First-principles data

## Ir4Al5Ge (Cmmm)
DFT (PBEsol) results
ΔHf: -0.56 eV per atom

## TiV3Mn4 (C2/m)
DFT (r2SCAN) results
remark: doubtful: it includes the strain energy of another functional's geometry
ΔHf: -0.15 eV per atom

## C13H6F4O4Se (P212121)
HSE06+D3(BJ) results
ΔHf: -0.45 eV per atom

## PbHg2Zn3Se6 (Pmm2)
DFT (PBEsol) results
ΔHf: -0.41 eV per atom

## Sc3Pd (Cmcm)
AM05 results
remark: doubtful: it includes the strain energy of another functional's geometry
ΔHf: -0.42 eV per atom

## LuNi7O12 (Im-3)
DFT (PBEsol) results
remark: doubtful
ΔHf: -1.19 eV per atom

## Mg2SnO4 (C2/m)
WC results
remark: doubtful: it includes the strain energy of another functional's geometry
ΔHf: -2.26 eV per atom

## In2Ga2GeO8 (C2/m)
revTPSS results
remark: doubtful: it includes the strain energy of another functional's geometry
ΔHf: -1.71 eV per atom

## CuSnCl3 (Pm)
SevenNet-l3i5 (machine-learned potential) results
remark: doubtful
ΔHf: -0.79 eV per atom

## In4Al3Sb2As5 (R3m)
DFT (PBEsol) results
ΔHf: -0.19 eV per atom

## Pb4CdTe5 (Immm)
DFT (r2SCAN) results
ΔHf: -0.48 eV per atom

## W3NbAl2N2 (P3m1)
rSCAN results
remark: doubtful: it includes the strain energy of another functional's geometry
ΔHf: -0.25 eV per atom